Ca2SiB2O7 (space group P-421m) by DFT-r2SCAN => Ca-site Vzz 2.37 ×10²¹ V/m², electric field gradient asymmetry η at the calcium nucleus 0.71, magnitude of the Ca quadrupole coupling constant 2.34 MHz, highest zero-field quadrupole resonance frequency of the Ca nuclei 0.475 MHz, Si-site Vzz 2.62 ×10²¹ V/m², electric field gradient asymmetry η at the silicon nucleus 0.00
orthorhombic InPt3Nb12 (space group Pmmm) by DFT-r2SCAN => cell volume per atom 17.6 A^3/atom
orthorhombic TiGaSr2S5 (space group Cmc21) by DFT-HSE06 => theoretical electronic band gap 2.25 eV
Y2Ni3IrGe4 (space group P-4m2) by DFT-r2SCAN => density of electronic states at εF 0.43 per eV per atom